DFT results

When the (010) surface of AgBiO2 (space group C2/m) (5.3 Å film) is calculated with GGA-PBEsol, the CBM depth below vacuum is 3.5 eV.